r²SCAN predicts that intermetallic Nb2Pt3 (001) (Immm, No. 71) (21.2 Å thick) has an average nearest-neighbor distance of 2.766 angstrom, a distance between the top and bottom atomic planes of the slab of 19.78 angstrom and a minimum distance between any two atoms of 2.746 angstrom.
vdW-DF3-opt2 gives intermetallic LaPdPb (P-62m, No. 189) (remark: doubtful: it includes the strain energy of another functional's geometry) an E_form of -0.78 eV per atom.
r2SCAN+D3(BJ)-ATM gives the (010) surface of V4Pd (Fmmm) (8.5 Å film) an E_surf of 2.65 J/m2.
PBEsol gives KNOF2 (100) (Pnma, No. 62) (13.8 Å thick) a conduction band minimum below the vacuum level of 3.53 eV.